First-principles data

Calculations on tetragonal ordered In0.8Al0.2As (I-4m2, no. 119) with PET-OMAD-S (machine-learned potential) yield a lowest zone-center optical phonon frequency (negative if imaginary) of 42.55 1/cm.
Calculations on In2SnSTe2 (P3m1) with hybrid DFT (HSE06) yield a theoretical Eg of 0.00 eV.
With DFT (PBEsol), we obtain for orthorhombic HgTe (mercuric telluride) (Pmmn, no. 59) a lowest zone-center optical phonon frequency (negative if imaginary) of 14.76 1/cm.
With DFT (r2SCAN), we obtain for Ba2Cd3AuGe4 (C222) a mean atomic volume of 24.3 A^3/atom.
With r2SCAN+SOC, we obtain for cubic ScZrSi4 (F-43m, no. 216) a DOS within ~0.2 eV of EF of 0.665 states/eV per atom.
With DFT (PBEsol), we obtain for trigonal Cs2TiF6 (caesium hexafluorotitanate) (P-3m1, no. 164) (in the unit cell of Cs2HfF6) (remark: doubtful: two programs disagree under PBEsol; without LO-TO splitting) a highest phonon wavenumber at q = 0 (without LO–TO splitting) of 570 1/cm.
Calculations on orthorhombic Pt2NiZn (Cmmm, no. 65) with hybrid DFT (HSE06) yield an aggregate shear-wave velocity VS of 2.181 km s⁻¹ and a ΘD (elastic) of 306.2 K.
Calculations on AgICl6 (Fm-3m) with DFT-LDA yield a mean atomic volume of 32.1 A^3/atom.